Calculated properties

Within r²SCAN+U fit to orders, rhombohedral molybdenum sesquioxide (R$\bar{3}$c, rhombohedral) (transition: Néel) is found to have a mean-field Néel temperature T_N from energy mapping of 1216 K, a Curie-Weiss temperature from energy mapping of -1286 K, a width of the magnon spectrum from mapping the energies of magnetic orders onto a spin model of 206 meV and a spin-wave velocity (total-energy mapping) of 56.3 km s⁻¹.
In experiments on Fe2O3 (R-3c), the Curie-Weiss temperature is -2000 K (hematite). hematite (iron(III) oxide) (transition: Néel) was studied in r²SCAN+U+rVV10 fit to orders, where its mean-field Néel temperature T_N from energy mapping equals 1043 K, its Curie-Weiss temperature from energy mapping equals -1070 K, its width of the magnon spectrum from mapping the energies of magnetic orders onto a spin model equals 112 meV and its spin-wave velocity (total-energy mapping) equals 33.9 km s⁻¹.
monoclinic NFO (C2/m, monoclinic) (transition: Néel) was studied in r²SCAN+U fit to orders, where its mean-field Néel temperature T_N from energy mapping equals 919 K, its Curie-Weiss temperature from energy mapping equals -897 K, its width of the magnon spectrum from mapping the energies of magnetic orders onto a spin model equals 132 meV and its spin-wave velocity (total-energy mapping) equals 26.8 km s⁻¹.
rhombohedral OsSr$_{3}$LiO$_{6}$ (R$\bar{3}$c, rhombohedral) (transition: Néel) was studied in r²SCAN fit to orders, where its mean-field Néel temperature T_N from energy mapping equals 144 K, its Curie-Weiss temperature from energy mapping equals -165 K, its width of the magnon spectrum from mapping the energies of magnetic orders onto a spin model equals 25 meV and its spin-wave velocity (total-energy mapping) equals 17.1 km s⁻¹.
Within r²SCAN fit to orders, cubic IrMg$_{3}$O$_{6}$ (Ia$\bar{3}$, cubic) (transition: Néel) is found to have a mean-field Néel temperature T_N from energy mapping of 279 K, a Curie-Weiss temperature from energy mapping of -305 K, a width of the magnon spectrum from mapping the energies of magnetic orders onto a spin model of 48 meV and a spin-wave velocity (total-energy mapping) of 20.0 km s⁻¹.
Within r²SCAN+U fit to orders, rhombohedral MoVO$_{3}$ (R3c, rhombohedral) (transition: Néel) is found to have a mean-field Néel temperature T_N from energy mapping of 545 K, a Curie-Weiss temperature from energy mapping of -513 K, a width of the magnon spectrum from mapping the energies of magnetic orders onto a spin model of 122 meV and a spin-wave velocity (total-energy mapping) of 32.2 km s⁻¹.
orthorhombic iron tetrafluoride (Fdd2, orthorhombic) (transition: Néel) was studied in r²SCAN+U fit to orders, where its mean-field Néel temperature T_N from energy mapping equals 40 K, its Curie-Weiss temperature from energy mapping equals -42 K, its width of the magnon spectrum from mapping the energies of magnetic orders onto a spin model equals 6 meV and its spin-wave velocity (total-energy mapping) equals 1.9 km s⁻¹.
monoclinic Al$_{6}$Mn$_{4}$Ni$_{5}$Ge$_{3}$O$_{24}$ (C2/m, monoclinic) (transition: Néel) was studied in r²SCAN fit to orders, where its mean-field Néel temperature T_N from energy mapping equals 160 K, its Curie-Weiss temperature from energy mapping equals -213 K, its width of the magnon spectrum from mapping the energies of magnetic orders onto a spin model equals 65 meV and its spin-wave velocity (total-energy mapping) equals 7.8 km s⁻¹.
Within r²SCAN+U fit to orders, monoclinic MoFeLaSrO$_{6}$ (P2$_{1}$/m, monoclinic) (transition: Néel) is found to have a mean-field Néel temperature T_N from energy mapping of 510 K, a Curie-Weiss temperature from energy mapping of -469 K, a width of the magnon spectrum from mapping the energies of magnetic orders onto a spin model of 139 meV and a spin-wave velocity (total-energy mapping) of 27.5 km s⁻¹.
Within r²SCAN+rVV10 fit to orders, CrSeBr (F-43m) (transition: Néel) is found to have a mean-field Néel temperature T_N from energy mapping of 352 K, a Curie-Weiss temperature from energy mapping of 326 K and a width of the magnon spectrum from mapping the energies of magnetic orders onto a spin model of 83 meV.